Calculated properties

Q: What does r2SCAN ΔSCF on r2SCAN+rVV10 geometries give for a surface Ru atom (bonded to 9 Ru, and to O of the adsorbate; 1.2 Å below the adsorbate-free surface's top heavy atom) beside intact adsorbed acetone on Ru(0001), with a quarter layer of O in hcp hollows (2×2) (coverage 0.99 per nm²)?
A: The Ru 3d5/2 core-level binding energy (CLBE, Fermi-level reference, aligned to one measured peak) is 279.75 eV, the Ru 3d5/2 chemical shift referenced to the substrate's own Ru 3d5/2 line is -0.25 eV, the Ru 3d5/2 core-level shift excluding final-state screening, relative to the same line of the substrate is -0.21 eV and the ΔBE_final(Ru 3d5/2) vs. substrate peak is -0.04 eV.

Task: estimate the RPBE ΔSCF on r2SCAN+rVV10 geometries result for a surface Ru atom (bonded to 6 Al and 4 Ru, and to O of the adsorbate; 0.1 Å above the adsorbate-free surface's top heavy atom) beside intact adsorbed H2O on clean (110) surface of RuAl (coverage 1.00 per nm²) (remark: its lab check passed, but had no case like this; its calibration, in a metal, may not carry over).
Answer: Ru 3d5/2 core-level binding energy (CLBE, Fermi-level reference, aligned to one measured peak) 278.79 eV